DFT results

Hf6ScLu7N14 [R-3, no. 148] by DFT (PBEsol) => lowest principal resistivity ρ_min at 300 K (phonon scattering only) 10.77 micro-ohm cm, resistivity anisotropy ρ_max/ρ_min 1.02, ρph(77 K) from Ziman's resistivity formula 0.91 micro-ohm cm, phonon-limited TCR at 300 K 0.469 % per K, Drude relaxation time at 300 K 11.8 fs, Drude plasma frequency ωp from PBEsol 6.16 eV
Co3Fe5 [Im-3m, no. 229] by DFT (PBEsol) => lowest principal resistivity ρ_min at 300 K (phonon scattering only) 2.77 micro-ohm cm, mean spin polarization of the phonon-limited electrical conductivity 89 %, absolute value of the average spin polarisation of the phonon-limited current 89 %, phonon-limited current spin polarization P, maximized over direction 89 %
Co4Zr3Si4 [Immm, no. 71] by DFT (PBEsol) => lowest principal resistivity ρ_min at 300 K (phonon scattering only) 26.25 micro-ohm cm, resistivity anisotropy ρ_max/ρ_min 2.31, ρph(77 K) from Ziman's resistivity formula 4.53 micro-ohm cm, phonon-limited TCR at 300 K 0.389 % per K, Drude relaxation time at 300 K 14.4 fs, Drude plasma frequency ωp from PBEsol 2.89 eV